* CaZn5Te6 in P3m1: PBEsol hole mass (harmonic mean over directions) 0.351 m_e
* Cs2RbKS2 in P-4m2, no. 115: LDA (remark: doubtful) hole mass (harmonic mean over directions) 2.176 m_e
* NbVO5 in Pmn21: PBEsol hole mass (harmonic mean over directions) 2.166 m_e
* NaBaAgSnTe4 in I-4: TASK hole mass (harmonic mean over directions) 1.506 m_e
* Al2SeSI2 in P-1: BEEF-vdW (remark: doubtful) hole mass (harmonic mean over directions) 1.052 m_e
* RbNaZnO2 in C2/m, no. 12: r2SCAN (remark: doubtful) hole mass (harmonic mean over directions) 1.202 m_e
* Rb2Ca2PAs in P4mm, no. 99: LDA hole mass (harmonic mean over directions) 0.930 m_e
* CsRbNiO2 in Cmcm: PBEsol hole mass (harmonic mean over directions) 1.493 m_e, shear modulus (Hill average) 10.98 GPa, Young's modulus (Hill average) 28.94 GPa, highest zone-centre vibration of the computed cell 835.3 cm⁻¹, largest spin moment on one atom 1.203 μB, energy of mixing from Cs2NiO2 and Rb2NiO2 in the I4/mmm structure 6.331 meV/atom